First-principles data

With HSE06 on r²SCAN geometries, we obtain for an O atom (bonded to 2 In and 2 Zn at 2.00 to 2.24 Å) in amorphous InGaZnO4 of low density (4.75 g/cm³) (defect-free, quenched sample 2) (remark: such values missed their lab check; a learned potential made the glass; the sign means little, as η is near 1) a quadrupole coupling C_Q of ¹⁷O of 3.60 MHz.